Simulation summary

- NiTeSe2 [R-3m]: r2SCAN meta-GGA magnetic moment 0.0 μ_B/atom
- tetragonal Ba2O6TaY: r2SCAN + spin-orbit coupling spin splitting of the valence band 0.00 meV, valence-band spin-splitting constant 0.00 eV Å, split-off gap in the conduction band 0.24 eV, conduction-band spin splitting 0.00 meV, conduction-band spin-splitting coefficient α 0.00 eV Å
- rubidium dysprosium yttrium sulfide (Rb3Dy2YS6) [#12]: r2SCAN+rVV10 energy spacing of the two uppermost valence bands 0.00 eV
- Rb2MnSc2S6 [C2/m]: r2SCAN meta-GGA effective DOS N_v (T = 300 K) 3.1e+19 cm^-3, VB1–VB2 splitting in the spin channel of the VBM 0.00 eV, magnitude of the VBM offset between spin channels 0.07 eV
- Ba3Sc2PuO9 [P-3m1]: r2SCAN meta-GGA heat of formation -3.4 eV per atom
- Li2UGeTe4 [P2/m]: r2SCAN+rVV10 minimum germanium–tellurium bond distance d_min 2.99 Å, minimum lithium–tellurium bond distance d_min 3.00 Å, minimum uranium–tellurium bond distance d_min 3.01 Å
- ordered Cs0.5K0.5LiSe [#99]: r2SCAN+rVV10 m_h (∥ ab) 0.98 m0, hole mass parallel to the c-axis 4.9 m0
- Hf2Pd2AlSb [I-42d]: HSE06 hybrid DFT theoretical E_g^dir 0.69 eV, theoretical energy gap including spin-orbit interaction 0.67 eV, theoretical smallest same-k valence-to-conduction gap with SOC 0.69 eV